1. tetragonal InCu2BSe4 (I-4, #82): r²SCANh ΔE_f -0.40 eV per atom
2. cubic Al8Co5 (I-43m, #217): r2SCAN ΔE_f -0.29 eV per atom